alpha-Al2O3 [R-3c], F on O's site next to Hf on Al's site, charge 0, atom: F with 2 Al at 1.82 to 1.86 Å, 1 Hf at 2.17 Å and 1 O at 2.31 Å, part of the defect
functional: PBEsol ΔSCF on r2SCAN geometries
remark: such values missed their lab check, which had only other elements
F 1s binding energy minus that of fluorine substituting for oxygen in charge state +1: -1.24 eV

fluorinated monoclinic HfO2(001) surface with 7.6 bridging F atoms per nm², F atom (bonded to C, and to Hf of the surface) of intact adsorbed hexafluoroacetylacetone (enol), surface concentration Γ = 0.95 nm⁻²
functional: PBEsol ΔSCF on r2SCAN+rVV10 geometries
remark: not checked against measurements; one of several forms of this termination; the surface is metastable, as it has a lower form; at best metastable, as a reacted form is lower
core-level F 1s binding-energy shift relative to F bonded to C in gaseous Hhfac, a mean over 3 such atoms: -0.56 eV